Calculated properties

Within GGA-PBEsol, Li3SbSe4 (I-42m) is found to have a ΔH_f of -0.73 eV atom⁻¹.